DFT results

TiCo₄Pt₃ (I4/mmm), at 9 GPa
functional: WC
mean density of states in a window of roughly ±0.2 eV centred on EF: 0.990 states/eV per atom
spin polarisation of the electronic states near the Fermi level: -58.53 %
largest single-site spin moment (m_max): 1.312 μB

LiInGeS₄ (I4̄)
functional: GAM
modulus of rigidity (Hill average): 14.77 GPa
E_Hill: 37.54 GPa
single-crystal elastic constant C11: 40.51 GPa
single-crystal elastic constant C12: 13.45 GPa
single-crystal elastic constant C13: 24.74 GPa

FePt₃Mg₂ (P4/mmm)
functional: SOGGA
total magnetic moment per atom: 0.60 μB per atom

Zn3CdHgSeTe4 (Pm), +3% uniaxial strain along [010], other dimensions held
functional: PBEsol
strain energy per atom: 5.045 meV/atom
uniaxial stress (tension positive): 2.019 GPa

Ca₃Sc₄O₉ (R3)
functional: HSE06
calculated bandgap energy: 5.78 eV

HfH₂S₂ (C2/m)
functional: LDA
calculated Eg (direct): 1.895 eV

MgHf₄N₅ (I4/m)
functional: MACE-MPA-0 (machine-learned potential)
remark: without LO-TO splitting
highest phonon wavenumber at q = 0 (without LO–TO splitting): 448 cm^-1

InGaAl₃P₅ (R3m), +3.6% biaxial strain in the (0001) plane
functional: PBEsol0
calculated bandgap energy: 2.40 eV

Cu₃AuS₂ (R32), +4.5% uniaxial strain along [0001]
functional: PBEsol
volume: 18.7 Å3/atom

Ca₄SnGeTe₆ (C2/m)
functional: HSE06
remark: doubtful
effective mass of electrons: 0.13 m_e

VSn3Se8 (P-3m1), -1.5% biaxial strain in the (0001) plane
functional: LDA
total magnetic moment per atom: 0.10 μB per atom

CaAl₂ZrO₆ (R32)
functional: WC
calculated Eg (direct): 3.756 eV

HfGeN₂O (Cc), -1% biaxial strain in the (001) plane
functional: GW (G₀W₀@r²SCAN)
calculated bandgap energy: 4.92 eV

Nb₂V₂Si₃ (C2/m)
functional: SCAN+rVV10
remark: doubtful: it includes the strain energy of another functional's geometry
E_f: -0.36 eV per atom

Sr₃Zn₂Sn₂ (Immm), +3% biaxial strain in the (001) plane, other dimensions held
functional: BEEF-vdW
mean density of states in a window of roughly ±0.2 eV centred on EF: 0.443 states/eV per atom
strain energy per atom: 12.33 meV/atom
half-trace of the in-plane stress tensor (compression negative): 2.008 GPa

CrTiF₅ (Immm)
functional: PBEsol
mean density of states in a window of roughly ±0.2 eV centred on EF: 0.551 states/eV per atom
spin polarisation of the electronic states near the Fermi level: 100 %
largest single-site spin moment (m_max): 3.339 μB